First-principles data

an As dangling bond (backed by one Al, one Ga and one In) near the interface of Al2O3 on As-terminated In0.5Ga0.5As(001) (1.1 Å into the In0.5Ga0.5As from interface 1, the upper As-terminated (001) face of In0.5Ga0.5As against Al2O3, total charge 0, reaction: among the atoms of As• + NH3, a step that breaks As-As and N-H and forms As-H and As-N) was studied in r²SCAN+rVV10 + transition-state theory with a kT/h prefactor (remark: one path at one site in one model; a more direct path may be much lower; not checked against measurements), where its log10 of the forward rate constant (s⁻¹) from the ZPE-corrected barrier at 125 °C equals 0.7, its log10 of the forward rate constant (s⁻¹) from the ZPE-corrected barrier at 400 °C equals 5.9, its zero-point-corrected log10 of the reverse reaction rate in s⁻¹ at 125 °C equals 8.2 and its zero-point-corrected log10 of the reverse reaction rate in s⁻¹ at 400 °C equals 10.4. Within HSE06 + transition-state theory with a kT/h prefactor, a germanium dangling bond with two Si back-bonds and one Ge back-bond near the SiO2/Si0.75Ge0.25(001) interface, Si0.75Ge0.25 relaxed (0.9 Å into the Si0.75Ge0.25 from interface 1, total charge 0, reaction: Ge• + HF → Ge-F + H) (remark: one path at one site in one model; the released atom ends up bonded, not free; not checked against measurements) is found to have a log10 of the forward rate constant (s⁻¹) from the ZPE-corrected barrier at 125 °C of -2.0 and a log10 of the forward rate constant (s⁻¹) from the ZPE-corrected barrier at 400 °C of 4.3. a regular Si-Si bond near the interface of SiO2 on Si(001) (model 2) (1.9 Å into the Si from interface 1, total charge +1, reaction: Si-H-Si → Si-Si + H on a nearby anion) was studied in HSE06 + transition-state theory with a kT/h prefactor (remark: one path at one site in one model; not checked against measurements), where its log10 of the forward rate constant (s⁻¹) from the ZPE-corrected barrier at 125 °C equals -4.8 and its log10 of the forward rate constant (s⁻¹) from the ZPE-corrected barrier at 400 °C equals 2.7. Within r²SCAN + transition-state theory with a kT/h prefactor, an As–As bonded As dangling bond with two further Ga back-bonds, close to the Al2O3-on-As-terminated GaAs(001) interface (1.6 Å into the GaAs from interface 2, the lower As-terminated (001) face of GaAs against Al2O3, total charge +1, reaction: As-H + H on an anion → bare As + H2) (remark: one path at one site in one model; the bonds that change differ from those named; an end point may not be fully relaxed; more than one step, with one saddle converged; not checked against measurements) is found to have a log10 of the forward rate constant (s⁻¹) from the ZPE-corrected barrier at 125 °C of 5.7 and a log10 of the forward rate constant (s⁻¹) from the ZPE-corrected barrier at 400 °C of 8.9. Si dangling bond with two Si and one O back bonds near the Si(001)/HfO2 interface (0.4 Å into the Si from interface 1, the upper (001) face of Si against HfO2, total charge 0, reaction: Si-H + H2O → Si-OH + H2) was studied in HSE06 + transition-state theory with a kT/h prefactor (remark: one path at one site in one model; the reactants have a lower arrangement; the start differs between HSE06 and r2SCAN; not checked against measurements), where its log10 of the forward rate constant (s⁻¹) from the ZPE-corrected barrier at 125 °C equals -5.2 and its log10 of the forward rate constant (s⁻¹) from the ZPE-corrected barrier at 400 °C equals 2.5. a Ge dangling bond back-bonded to three Ge atoms near the GeO2/Ge(001) interface (0.9 Å into the Ge from interface 1, total charge 0, reaction: Ge-H → bare Ge + H on a nearby anion) was studied in RPBE + transition-state theory with a kT/h prefactor (remark: one path at one site in one model; not checked against measurements), where its log10 of the forward rate constant (s⁻¹) from the ZPE-corrected barrier at 125 °C equals 9.2 and its log10 of the forward rate constant (s⁻¹) from the ZPE-corrected barrier at 400 °C equals 11.0. Within HSE06 + transition-state theory with a kT/h prefactor, an N vacancy near the interface of Si3N4 on the polar faces of Al0.25Ga0.75N (1.5 Å into the amorphous Si3N4 from interface 1, the metal face, (0001), of Al0.25Ga0.75N against Si3N4, total charge +1, reaction: the N vacancy + H2 → 2 H on its cations) (remark: one path at one site in one model; the bonds that change differ from those named; not checked against measurements) is found to have a log10 of the forward rate constant (s⁻¹) from the ZPE-corrected barrier at 125 °C of 5.3, a log10 of the forward rate constant (s⁻¹) from the ZPE-corrected barrier at 400 °C of 8.7, a zero-point-corrected log10 of the reverse reaction rate in s⁻¹ at 125 °C of 1.2 and a zero-point-corrected log10 of the reverse reaction rate in s⁻¹ at 400 °C of 6.2. a Ge dangling bond (backed by two Si and one Ge) near the interface of SiO2 on relaxed Si0.25Ge0.75(001) (0.9 Å into the Si0.25Ge0.75 from interface 1, total charge 0, reaction: Ge-H + HF → Ge-F + H2) was studied in r²SCAN + transition-state theory with a kT/h prefactor (remark: one path at one site in one model; an end point may not be fully relaxed; not checked against measurements), where its log10 of the forward rate constant (s⁻¹) from the ZPE-corrected barrier at 125 °C equals -7.4, its log10 of the forward rate constant (s⁻¹) from the ZPE-corrected barrier at 400 °C equals 1.2, its zero-point-corrected log10 of the reverse reaction rate in s⁻¹ at 125 °C equals 2.1 and its zero-point-corrected log10 of the reverse reaction rate in s⁻¹ at 400 °C equals 6.7.